Computed values

trisilylamine adsorbed on hydroxylated β-Ga2O3(010), with 5.8 terminal OH and 5.8 bridging OH per nm², molecularly adsorbed at 0.73 per nm²; r2SCAN+rVV10; shortest non-bonded adsorbate H to surface Ga distance 2.23 angstrom; largest change in silicon-hydrogen bond length on adsorption -0.010 angstrom; largest change in silicon-nitrogen bond length on adsorption 0.010 angstrom